Ba₂TiMoO₆ in Fm3̄m by LDA → D(E) averaged from about 0.2 eV below to about 0.2 eV above E_F 0.343 states/eV per atom
ordered Zr₀.₅Ti₀.₅Si in Pmmm by PBEsol → D(E) averaged from about 0.2 eV below to about 0.2 eV above E_F 0.507 states/eV per atom, average Fermi velocity 4.717 10⁵ m/s, Voigt–Reuss–Hill shear modulus 51.30 GPa, VRH-averaged elastic modulus E 136.3 GPa, Poisson's ratio (Voigt–Reuss–Hill average) 0.329, longitudinal sound velocity v_l (polycrystalline) 6.267 km/s
Cu₂AgSn in Fm3̄m, +4.5% shear, axes [110] and [001] by r2SCAN → D(E) averaged from about 0.2 eV below to about 0.2 eV above E_F 0.207 states/eV per atom, average Fermi velocity 12.90 10⁵ m/s, elastic strain energy 6.005 meV atom⁻¹, tangential stress 2.749 GPa
carborundum (SiC) in P3m1 by PBE → D(E) averaged from about 0.2 eV below to about 0.2 eV above E_F 0.273 states/eV per atom
cubic perovskite SrIrO₃ in Pm3̄m by PBE+U → D(E) averaged from about 0.2 eV below to about 0.2 eV above E_F 0.833 states/eV per atom
HfGeN2 in P4/mmm by PBEsol → D(E) averaged from about 0.2 eV below to about 0.2 eV above E_F 0.362 states/eV per atom, average Fermi velocity 7.241 10⁵ m/s, Voigt–Reuss–Hill shear modulus 85.15 GPa, VRH-averaged elastic modulus E 224.3 GPa, elastic stiffness constant C11 349.9 GPa, elastic stiffness constant C12 157.6 GPa
CuZr in Pm3̄m by r2SCAN → D(E) averaged from about 0.2 eV below to about 0.2 eV above E_F 1.406 states/eV per atom, average Fermi velocity 2.824 10⁵ m/s
Co2PdNi in P21/m by PBEsol → D(E) averaged from about 0.2 eV below to about 0.2 eV above E_F 1.099 states/eV per atom, spin polarization near E_F -71.70 %, largest on-site spin moment 1.798 μ_B
Zr₆NiTe₂ in P6̄2m, +3.6% (0001) biaxial strain, out-of-plane dimension fixed by LAK → D(E) averaged from about 0.2 eV below to about 0.2 eV above E_F 0.583 states/eV per atom
RuSi in P63/mmc by r2SCAN → D(E) averaged from about 0.2 eV below to about 0.2 eV above E_F 0.490 states/eV per atom, average Fermi velocity 2.442 10⁵ m/s
Ta₂Se₅ in Cmmm, at 1.5 GPa by PBE (remark: doubtful: the average over energy may be far from the value at the Fermi level itself, and can even change the other way) → D(E) averaged from about 0.2 eV below to about 0.2 eV above E_F 0.588 states/eV per atom
HfSnSe₄ in P4̄m2 by PBEsol → D(E) averaged from about 0.2 eV below to about 0.2 eV above E_F 0.202 states/eV per atom
TiIr₃Si₃Ge in Pm by PBEsol → D(E) averaged from about 0.2 eV below to about 0.2 eV above E_F 0.484 states/eV per atom
Hf2CuAl3 in Cm, -2% biaxial strain in the (001) plane by PBEsol → D(E) averaged from about 0.2 eV below to about 0.2 eV above E_F 0.388 states/eV per atom, elastic strain energy 11.47 meV atom⁻¹, average in-plane normal stress (+ tensile, − compressive) -5.437 GPa
α-MoB2 in P6/mmm, -1% biaxial strain in the (0001) plane by PBE → D(E) averaged from about 0.2 eV below to about 0.2 eV above E_F 0.481 states/eV per atom, average Fermi velocity 6.601 10⁵ m/s
MoNbCrN₃ in Imm2 by optB88-vdW → D(E) averaged from about 0.2 eV below to about 0.2 eV above E_F 0.435 states/eV per atom, spin polarization near E_F 23.14 %, largest on-site spin moment 2.526 μ_B